Q: What does r2SCAN meta-GGA give for Cu2ZnB2O6 (space group P21/c)?
A: The elastic constant (C44) is 86.6 GPa, the elastic constant (C55) is 49.1 GPa, the elastic constant (C66) is 30.3 GPa, the elastic constant (C15) is 42.8 GPa, the elastic constant (C25) is 45.2 GPa and the elastic constant (C35) is 82.4 GPa.